Calculated properties

With ωB97X-D3(BJ), we obtain for gas-phase ligand exchange between SiHCl₂CH₃ and Al(CH₃)₃ to form SiHCl(CH₃)₂ and Al(CH₃)₂Cl a r(Si–C) for the bond formed in the first product of 1.86 Å, a MBO of the newly formed Si–C bond in product 1 of 1.13, a Hirshfeld charge of Si in the first product of 0.37 e, a newly formed Al–Cl bond distance in product 2 of 2.11 Å, a MBO of the newly formed Al–Cl bond in product 2 of 1.14 and an Al Hirshfeld charge (product 2) of 0.58 e.

Calculations on an intermediate of the gas-phase ligand exchange Ni(CH2CHCH2)2 + SiH3N(CH3)2 → Ni(CH2CHCH2)(N(CH3)2) + SiH3CH2CHCH2 (singlet spin state, old bonds retained alongside the new) with ωB97X-D3(BJ) yield a silicon–carbon distance for the bond that the reaction forms of 1.92 Å and a Mayer bond order of the Si–C bond formed in the reaction of 0.95.

With ωB97X-D3(BJ), we obtain for the transition state for formation of Sn(SiH₃)(CH₃)₃ and SiH₃CH₃ from Sn(CH₃)₄ and Si₂H₆ by homogeneous vapor-phase silylation (via the spin-singlet route) a distance between the Si and C atoms of the bond being made of 2.00 Å and a Mayer bond order of the incipient Si···C bond of 0.82.

With B3LYP-D4/C-PCM, we obtain for the second transition state in the aqueous cleavage of the Si-C bond of Si(OH)F2-CH3 (a cluster model of a low-k organosilicate) by two HF (3 further explicit waters, etchant at 1 mol/L, its parts already together, associative path; at this point: Si-C breaks and 3 H transfers) a d(Si–C) for the bond to the leaving group of 2.107 Å and an imaginary frequency magnitude of 1332 cm⁻¹.